O4TeZn in P2/c, no. 13, at 4 GPa; GGA-PBEsol; lowest optical phonon frequency at Γ (imaginary shown as negative): 121.8 cm-1
Cs3KAg4O4 in P1; SevenNet-l3i5 (machine-learned potential); lowest optical phonon frequency at Γ (imaginary shown as negative): 23.66 cm-1
ordered GaTe0.5S0.5 in P63mc, no. 186, at 1 GPa; PET-OMat-S+D3(BJ) (machine-learned potential); lowest optical phonon frequency at Γ (imaginary shown as negative): 20.68 cm-1
ordered Mg0.25Cd0.75S in P-4m2, no. 115; GGA-PBEsol; lowest optical phonon frequency at Γ (imaginary shown as negative): 47.14 cm-1; lattice thermal conductivity at room temperature, averaged over x, y and z: 8.473 W/mK; κL perpendicular to c at room temperature: 9.215 W/mK; average κL at room temperature (isotopically pure): 8.711 W/mK
NiTa3W2 in P4/mmm, no. 123; r²SCAN; lowest optical phonon frequency at Γ (imaginary shown as negative): 68.82 cm-1
ordered Hg0.25Cd0.75O in Pmmm, no. 47, +3% uniaxial strain along [010]; GGA-PBEsol; lowest optical phonon frequency at Γ (imaginary shown as negative): 72.29 cm-1
CdCN2 in I-4m2; GGA-PBEsol; lowest optical phonon frequency at Γ (imaginary shown as negative): 124.3 cm-1; average ε∞: 3.484; isotropically averaged refractive index n(λ → ∞): 1.867; linear birefringence (e-ray index minus o-ray index): 0.571
GaHfIr2 in I4/mmm, no. 139; r²SCAN; lowest optical phonon frequency at Γ (imaginary shown as negative): 122.2 cm-1
CdPdRhZn in F-43m, no. 216, on the lattice of MgRhPdZn; GGA-PBEsol; lowest optical phonon frequency at Γ (imaginary shown as negative): 177.9 cm-1
Ti3Cu in Fm-3m; MACE-MPA-0 (machine-learned potential); lowest optical phonon frequency at Γ (imaginary shown as negative): 138.9 cm-1
Ga2BN2P in Imm2, -1% uniaxial strain along [001]; r²SCAN; lowest optical phonon frequency at Γ (imaginary shown as negative): 187.9 cm-1; lattice thermal conductivity at room temperature, averaged over x, y and z: 87.15 W/mK; average κL at room temperature (isotopically pure): 93.61 W/mK
BaSrTe2 in R-3m; GGA-PBEsol; lowest optical phonon frequency at Γ (imaginary shown as negative): 80.00 cm-1; average ε∞: 6.272; isotropically averaged refractive index n(λ → ∞): 2.504; linear birefringence (e-ray index minus o-ray index): 0.007
NbZn2Al in P4/mmm; HSE; lowest optical phonon frequency at Γ (imaginary shown as negative): 165.2 cm-1
ordered Mg0.2Cd0.8O in I-4, no. 82; r²SCAN; lowest optical phonon frequency at Γ (imaginary shown as negative): 80.12 cm-1; lattice thermal conductivity at room temperature, averaged over x, y and z: 7.689 W/mK; κL perpendicular to c at room temperature: 7.993 W/mK; average κL at room temperature (isotopically pure): 7.859 W/mK
geikielite (MgO3Ti) in R-3, no. 148, -3.6% uniaxial strain along [1-100], other dimensions held; r²SCAN; lowest optical phonon frequency at Γ (imaginary shown as negative): 233.7 cm-1; average ε∞: 4.378; isotropically averaged refractive index n(λ → ∞): 2.092; vs lab value: unstrained MgO3Ti (geikielite (hexagonal), R-3): refractive index 2.19 (mean index)
GaAl3BAs5 in R3m; GFN1-xTB (tight binding); lowest optical phonon frequency at Γ (imaginary shown as negative): 29.54 cm-1
Ca3AlO4F in I4/mcm; r²SCAN; lowest optical phonon frequency at Γ (imaginary shown as negative): 51.93 cm-1; average ε∞: 3.236; isotropically averaged refractive index n(λ → ∞): 1.799; linear birefringence (e-ray index minus o-ray index): -0.006
CuO3Sr2 in Immm, no. 71, +1% biaxial strain in the (010) plane; PET-OMAD-S (machine-learned potential); lowest optical phonon frequency at Γ (imaginary shown as negative): 114.8 cm-1
Al5As2Ga2Sb5 in R3m, no. 160, +2.4% uniaxial strain along [0001]; HSE; lowest optical phonon frequency at Γ (imaginary shown as negative): 31.35 cm-1
O3Rb2Te in P321, no. 150; GGA-PBEsol; lowest optical phonon frequency at Γ (imaginary shown as negative): 57.30 cm-1
MoSSe in P21/m, no. 11; r2SCAN+rVV10; lowest optical phonon frequency at Γ (imaginary shown as negative): 131.7 cm-1
MgS3Se3Zn5 in P3m1, no. 156; r²SCAN; lowest optical phonon frequency at Γ (imaginary shown as negative): 32.90 cm-1; average ε∞: 5.508; isotropically averaged refractive index n(λ → ∞): 2.347; linear birefringence (e-ray index minus o-ray index): -0.014
Ba4TeSe3 in R-3m; r²SCAN; lowest optical phonon frequency at Γ (imaginary shown as negative): 46.29 cm-1; average ε∞: 4.931; isotropically averaged refractive index n(λ → ∞): 2.220; linear birefringence (e-ray index minus o-ray index): -0.005
Li2PtSn in F-43m, no. 216; vdW-DF2; lowest optical phonon frequency at Γ (imaginary shown as negative): 102.8 cm-1